r²SCAN+U gives monoclinic KCrUO6 in P2_1/c a mean Cr spin magnetic moment including the spin polarization it induces of 1 μB.